Calculated properties

Task: estimate the RPBE on rescaled PBEsol geometries result for a free-standing (111) nanofilm (thickness 1.8 nm) of Ni [Fm-3m, no. 225] (9 atomic layers).
Answer: maximum magnetic moment per atomic site 0.70 μB, lowest site magnetic moment (largest moment taken as positive) 0.66 μB and signed sum of atomic magnetic moments in the 9-atom cell 6.12 μB